PBE predicts that a freestanding sheet of BiSbSeTe2 has an electron affinity of 4.49 eV.
PBEsol predicts that triclinic MgAgLiC2O6 (P1) (remark: doubtful) has a hole mass (harmonic mean over directions) of 3.534 m_e.
PBE predicts that the Ga_W defect (site 1 of 4) in trigonal ordered WS0.25Se1.75 (P3m1) (1 in 12) (remark: doubtful: it includes the strain energy of another functional's geometry) has a substitution energy of 3.46 eV.
HSE06@PBE gives Cd4SeTe3 (Cm) a calculated band gap of 1.04 eV.
PBE predicts that tetragonal PdRuGdSi2 (I-4m2) has a magnetic moment of 1.42 μB per atom.
PBEsol predicts that the (1 0 0) surface of orthorhombic NbPSe (Immm) (8.6 Å film) has a mean distance to the nearest neighbour of 2.448 Å, a distance between the film's outermost nuclei of 8.002 Å and a shortest distance between two atoms of 2.214 Å.
PBEsol gives Ti-site vanadium in titanium(III) nitride (TiN) (1 in 16) a density of states within about 0.4 eV of the Fermi level of 0.424 states/eV per atom.
HSE06@PBE predicts that a freestanding sheet of monoclinic ordered WSe1.5Te0.5 (C2/m) (1 layer) (remark: doubtful) has an ionization energy of 5.30 eV.